Calculated properties

| crystal | space group | experiment | functional | result |
|---|---|---|---|---|
| Ba2TlSn | P4/mmm | - | DFT-r2SCAN | crystallographic density Dx 6.44 g/cc; ΔE vs. competing phases 103 meV per atom; cohesive energy 2.95 eV atom⁻¹; Fermi-level density of states 0.63 per eV per atom |
| Tl₄PtRbSe₂ | P4/mmm | - | r²SCAN+rVV10 | crystallographic density Dx 8.74 g/cc; ΔE vs. competing phases 106 meV per atom; cohesive energy 3.15 eV atom⁻¹; Fermi-level density of states 0.35 per eV per atom |
| AlInTe₃ | Cc | - | DFT-r2SCAN | crystallographic density Dx 4.99 g/cc; ΔE vs. competing phases 3 meV per atom; cohesive energy 3.06 eV atom⁻¹ |
| ilmenite lithium metaniobate | - | LiNbO3 (R3c): density 4700 kg/m³ (single crystal, trigonal 3m) | DFT-r2SCAN | crystallographic density Dx 4.41 g/cc; ΔE vs. competing phases 31 meV per atom; cohesive energy 6.07 eV atom⁻¹ |